Computed values

## intermetallic HfNi₆Al (space group P4/mmm), same cell size and shape as HfNi₆Sn
r2SCAN results
density of states within about 0.2 eV of the Fermi energy: 0.783 states/eV per atom